Compound; Symmetry; Case; Functional; Remark; Result
monoclinic HfO2; P21/c; Ba on Hf's site next to interstitial F, charge 0, spin 1/2, about C1 symmetry, nucleus: F with 3 Hf at 2.17 to 2.66 Å, 2 O at 2.27 to 2.37 Å and 1 Ba at 2.40 Å, part of the defect, 3.02 Å from the atom with the most spin; HSE06; a lower, rearranged state exists; N↑ − N↓ in the atom's Voronoi cell 0.001 electrons
sinoite (disilicon dinitride oxide); -; migration of the B interstitial, path: the lowest for long-range travel along one line, charge +3; r2SCAN; "a rival form or path lies close; not checked against measurements"; "volume of migration, defined as +∂Em/∂p -2.2 Å³; slope of migration energy vs. tensile biaxial strain in the (001) plane -90 meV/%; strain coefficient of the migration energy under uniaxial tension along [100] -130 meV/%"
AlN; P63mc; cleavage through a sheet of Si on N sites in the (10-10) plane, wurtzite structure, 1.62 Si per nm² or 1 per 4 primitive cells of the plane, neutral cell, cut between atomic planes 1.79 Å apart, with Al and N outermost on both sides; PBEsol on rescaled r²SCAN geometries; not checked against measurements; "change in the work of rigid separation from the pure host value, per silicon atom -2.98 eV; peak cohesive stress in unrelaxed cleavage, approximated by the stress at r2SCAN's peak-stress opening 37.7 GPa; relative shift of the maximum traction from the pure-crystal value, estimated at the opening of maximum traction in r2SCAN -10.5 %"
a-InGaZnO (In:Ga:Zn = 1:1:2); -; O atom (neighbours Zn at 1.89 Å (which has 4 O), Ga at 1.92 Å (4 O), Ga at 1.95 Å (4 O), Zn at 2.09 Å (4 O)), defect-free, quenched sample 6, 1 eV broadening, energy scale calibrated to ZnO's measured peak; r²SCAN with a full core hole; "not checked against measurements; a learned potential made the glass"; "O K-edge XAS peak cross-section (1st of 2 peaks) 1.25 Mb; O K-edge absorption cross section at the 2nd of 2 peaks 0.99 Mb"
wet-etch cleavage of the Si-C bond of SiF3-CF3 by HF in water (cluster stand-in for an as-deposited or plasma-exposed low-k film); -; 3 further explicit waters, etchant at 1 mol/L, associative path; ωB97M-V/SMD//B3LYP-D4; this method missed its lab check; "reactant complex (RC) electronic energy relative to infinitely separated reactants -14.4 kJ mol⁻¹; electronic energy change on forming the intermediate adduct from the isolated reactants -109.5 kJ mol⁻¹; electronic energy of the second transition state relative to the separated reactants (Si-O forms, Si-C breaks and H transfer) 15.6 kJ/mol; relative electronic energy of the product complex (separated reactants set to zero) -210.8 kJ mol⁻¹"
TiSi(210) slab with one Mo atom substituted at the Ti site 5.1 Å below its Si/Ti-terminated surface; -; axes b < c < a; r²SCAN+rVV10 on rescaled rev-vdW-DF2 geometries; the same calculation in rev-vdW-DF2 missed its lab check on pure metals; substitution energy E_sub (Mo on the Ti site, elemental solid reference states) 0.97 eV
Ni on W's site beside a vacancy of S in free-standing monolayer 2H-WS2; -; -; rev-vdW-DF2; such values missed their lab check; "ε(+/0) − Ev 0.14 eV; Ec − ε(+/0) 1.72 eV; vacuum-referenced (+1/0) charge transition level -5.79 eV; ε(0/-) − Ev 1.39 eV; Ec − ε(0/-) 0.47 eV; vacuum-referenced (0/-1) charge transition level -4.54 eV"
ordered Hf0.5Zr0.5O2; Pc; complex of Sc incorporated on the Hf sublattice and a vacant O site, on the O site with 2 Hf + 1 Zr neighbours at a mean 2.11 Å, net spin 0 μB at charge +1 and 1 μB at charge 0; HSE06; -; "generalized coordinate change ΔQ, charge states +1/0 2.83 amu^½ Å; max. atomic displacement, +1/0 0.20 Å"
Pca21 HfO2 with Se replacing 6.25% of the anions; -; stress-free, Hf32O60Se4 cell; r2SCAN; not checked against measurements; ε∞ (mean) 5.28
a bilayer of GaSe-type Ga2SSe (S-Ga-Ga-Se from the bottom) on ZrS2 in AbC BaaB stacking; -; sites lettered from the bottom, anions in capitals, strained to a common lattice; HSE06-D3(BJ) on r²SCAN+rVV10 geometries; not checked against measurements; Δφ (electrostatic potential in vacuum, above minus below) 186.3 mV
cubic rhodium aluminide; Pm-3m; vacancy-assisted Ni migration, on Rh's site, paired with a vacancy of Rh; optB86b-vdW on r²SCAN geometries; "the same calculation in r2SCAN missed its lab check; an upper bound"; activation energy of diffusion at a fixed vacancy concentration 3.21 eV
clean aluminum (111) surface; -; ordered monolayer of the alcohol C4H10O (R-OH → RO* + ½ H2, R = butyl); optB88-vdW on rev-vdW-DF2 geometries; this kind of calculation missed its lab check; grafting density giving the lowest per-molecule energy (of 3.63, 4.15 and 4.84) 4.84 molecules/nm²
α-cristobalite SiO2(101) surface with 4.9 single silanol groups per nm²; -; "band of the bend of OH bonded to Si (mixed with the Si-O stretch of OH bonded to Si; the lower in wavenumber of 2 such; one mode per cell) at the reacting site after the step O-Hf(C5H5)(OH)2* + H2O → O-Hf(OH)3* + CpH (earlier: HfCp(NMe2)3 binds at O-H and loses NMe2 as HNMe2, then H2O replaces the grafted group's NMe2 with OH, releasing HNMe2 (twice)), 1.6 nm² cell"; PBEsol; "not checked against measurements; the product may have lower forms"; out-of-plane IR intensity per cell 20 km/mol
cubic nickel; Fm-3m; freestanding [110]-oriented nanowire, 0.99 nm in diameter,, 18 atoms per repeat; PBEsol; -; N(EF) 2.12 states/(eV atom)
amorphous La2Si2O7; -; one He atom, at one cell's bottleneck, in a ring of 3 La, 1 Si and 4 O atoms, centred 1.87 Å from the nearest atom of the undisturbed glass, closest contact He to O 2.09 Å; PBE0-D3(BJ) on r²SCAN+rVV10 geometries; "not checked against measurements; a learned potential made the glass"; "permeation energy barrier ΔE_perm (top of the easiest pathway through the glass, with the free gas as zero) 1.08 eV; diffusion activation energy ED (maximum along the most favourable pathway through the glass, measured from the most stable site) 1.10 eV"
a single W adatom on Mg(0001); -; -; r²SCAN+rVV10; "this method missed its lab check on barriers; the adatom is metastable, as it's lower once it enters or rearranges the surface"; minimum activation energy for surface diffusion by hopping 0.055 eV
bulk SiGe (F-43m) in which V substitutes for 6.25% of the Si (N_V = 1.5×10²¹ cm⁻³); -; ordered alloy, periodic array of neutral dopants, at the undoped r2SCAN lattice, no spin-orbit coupling; LAK on r²SCAN geometries; not checked against measurements; "first moment of the minority-spin V d-derived conduction-band level, measured from the VBM 2.61 eV; E_min − E_VBM of the minority-spin V d level in the conduction band 1.61 eV; E_top(V d, minority spin, in CB) − E_VBM 3.93 eV; minority-spin V d-level occupancy in the CB 0.0 %; V site projection of the spin-minority V d-derived conduction-band state 43 %"
Al(CH3)3* dissociation to Al(CH3)2* + CH3* on NiAl(100)-Al; -; -; RPBE//rev-vdW-DF2; "it probably has a faster way to split; an earlier saddle may be higher; the top lies below the separated reactants or products"; "forward activation barrier from the adsorbed reactant -0.05 eV; transition-state energy referenced to the vapour-phase reactant -0.55 eV"
Cp(ads) → cyclo[CCHCHCHCH](ads) + H(ads) on the Rh(100) surface; -; -; rev-vdW-DF2; not checked against measurements; ΔEr (each adsorbed species calculated separately) 0.83 eV
tetragonal copper dialuminide; I4/mcm; free-standing (100) nanofilm (thickness 1.1 nm), 11 atomic layers, both faces Al-terminated and cut 1.09 Å above the next Al layer, with 3.5 N atoms/nm² adsorbed in an ordered layer on the top face, 300 K, current along [001]; PBEsol on rescaled r²SCAN geometries; "not checked against measurements; partly reconstructed from the ideal cut"; "G_ball/W (ΔEF = -0.2 eV) 9.20 G₀/nm; G_ball/W (ΔEF = -0.1 eV) 9.19 G₀/nm; G_ball/W (ΔEF = +0.1 eV) 7.83 G₀/nm; G_ball/W (ΔEF = +0.2 eV) 8.20 G₀/nm"
a-MgSiO3; -; reaction Mg-O + NH3 → Mg-NH2 + H-O of one molecule with one Mg-O bond, at one 1.91 Å bond picked for a low transition state, with the attacked Mg bonded to 5 O, and the leaving O to 1 Si and 2 Mg at angles of 88° and 170° to the bond, before the molecule comes; r²SCAN+rVV10; a learned potential made the glass; "attacked-Mg Bader charge 1.72 e; atoms-in-molecules (AIM) net charge of the leaving oxygen -1.64 e"
a shorted capacitor of wurtzite Zn0.67Mg0.33O (0001) between N-ended WN(0001) electrodes; -; 8 cation planes thick, ordered alloy with zigzag chains of the rarer cation, NiAs-type WN strained to fit the film, abrupt single-domain model; PBEsol with a finer k-mesh on r²SCAN+rVV10 geometries; "the same calculation in HSE06 missed its lab check; an electrode reconstructed; carriers spilled into the film in r2SCAN+rVV10, so barriers and fields reflect a pinned band edge, not the interface"; "EC − EF at the interface that the polarisation points away from 1.75 eV; n-type Schottky barrier with polarisation pointing towards the interface 1.16 eV; Schottky barrier for holes ΦBp (P away from the contact) -0.10 eV; EF − EV at the interface that the polarisation points towards 0.49 eV"
amorphous In-Ga oxide (In:Ga = 1:2); -; O atom (neighbours Ga at 1.88 Å (which has 5 O), In at 2.11 Å (6 O), In at 2.14 Å (6 O), In at 2.43 Å (6 O)), defect-free, quenched sample 4; LAK ΔSCF on r²SCAN geometries; "not checked against measurements; a learned potential made the glass"; ΔBE(O 1s) relative to the O mean in the defect-free film -0.05 eV
bixbyite In2O3; Ia-3; P on O's site, charge +2, spin 1/2, about C1 symmetry, nucleus: In with 4 O at 2.07 to 2.17 Å and 1 P at 2.36 Å, 2.36 Å from the atom with the most spin; HSE06; "this charge is never the stable one; the isotropic part lacks core polarization"; "smallest-magnitude principal value of the ¹¹⁵In hyperfine tensor -86.8 MHz; ¹¹⁵In A-tensor principal component (middle in magnitude) -97.8 MHz; principal ¹¹⁵In hyperfine coupling constant of largest magnitude -105 MHz"
amorphous Ga-Zn-O with Ga:Zn = 2:1; -; O atom (bonded to 2 Ga and 1 Zn at 1.80 to 1.99 Å), defect-free, quenched sample 5; r2SCAN; "such values missed their lab check; a learned potential made the glass"; "¹⁷O QCC (C_Q) 5.28 MHz; asymmetry ηQ of the quadrupole coupling tensor 0.67"
reaction Ru(Me-amd)2(CO)2(g) + 5 O2(g) → Ru(s) + 6 CO2(g) + 4 HCN(g) + 7 H2(g); -; Me-amd: N,N'-dimethylacetamidinate; optB88-vdW//rev-vdW-DF2; this method missed its lab check, putting depositions too far uphill; "reaction energy (electronic) -12.91 eV; Gibbs free energy of reaction at 200 °C and 1 bar partial pressure of each gas -21.23 eV; Gibbs free energy of reaction at 300 °C and 1 bar partial pressure of each gas -22.63 eV; Gibbs free energy of reaction at 400 °C and 1 bar partial pressure of each gas -24.04 eV"
2H-WSe2 (P63/mmc) with a substitutional Os_W density of 6.7×10²⁰ cm⁻³ (4.17% of the W sublattice); -; bulk layered crystal, periodic array of neutral dopants, at the undoped r2SCAN+rVV10 lattice, site symmetry mm2, no spin-orbit coupling; LAK on r²SCAN+rVV10 geometries; not checked against measurements; calculated intrinsic band gap of the host material 1.201 eV
the reaction SiH3Cl* → SiH3* + Cl* on Ru/Si-terminated CsCl-type RuSi(110) precovered with 13.4 O per nm²; -; 0.97 nm² cell; harmonic transition-state theory on RPBE//rev-vdW-DF2; "the surface itself rearranges; the layer rearranges into a lower form than its reference; it may split as it lands; the layer has a lower arrangement that the search missed; the barrier may be too high, as the path starts above the reactants' lowest state; counts from the reactant's rearranged layer; the top may be too high, as its layer is in a higher form than the reactant's; may include a further rebuilding of the surface; the reactant is unbound in this method, so this means little"; "lg(k_fwd/s⁻¹) at 200 °C -21.3; lg(k_fwd/s⁻¹) at 300 °C -15.6; lg(k_fwd/s⁻¹) at 400 °C -11.6"
amorphous In-Ga-O with In:Ga = 1:5; -; O atom (neighbours Ga at 1.82 Å (which has 4 O), Ga at 1.96 Å (5 O), In at 2.04 Å (5 O)), defect-free, quenched sample 3; HSE06 ΔSCF on r²SCAN geometries; "not checked against measurements; a learned potential made the glass"; ΔBE(O 1s) relative to the O mean in the defect-free film -0.43 eV
single Nb adatom at a close-packed step on vicinal Cu(100); -; -; RPBE; "the adatom is metastable, as it's lower once it enters or rearranges the surface; functionals disagree on its spin"; adsorption energy difference between the foot of the step and the terrace (step minus terrace, negative if the step is favored) -0.654 eV
restructured model of amorphous Si3N4 containing NH2 and NH; -; one impact of a neutral 25 eV Ne atom, incident along the normal, aimed at a point 0.1 Å from the highest Si atom, on a line that passes 0.60 Å from H 0.7 Å above the top and 0.66 Å from N at the top, slab at 0 K, depths below the host's highest atom, negative above it; r²SCAN molecular dynamics; "one trajectory, not a mean; a learned potential made the glass"; "total kinetic energy of the slab atoms after 0.8 fs 0.00 eV; total kinetic energy of the slab atoms after 5 fs 0.00 eV; total kinetic energy of the slab atoms after 9.3 fs 0.02 eV; total kinetic energy of the slab atoms after 13.6 fs 1.05 eV; total kinetic energy of the slab atoms after 17.8 fs 5.64 eV; total kinetic energy of the slab atoms after 19.7 fs 7.94 eV"
tetragonal strontium titanate; -; vanadium incorporated on the Ti sublattice, charge -1, spin 1, about C1 symmetry, nucleus: Ti with 6 O at 1.85 to 2.04 Å, 3.87 Å from the atom with the most spin; r²SCAN on HSE06 geometries; "hardly checked against measurements for such a metal; some of the distortion may be the host's own; in a test radical the isotropic part was over 25% off the all-electron value"; "isotropic HFCC of titanium-47 0.85 MHz; ⁴⁷Ti anisotropic hyperfine coupling b (A∥ = a + 2b) -0.24 MHz"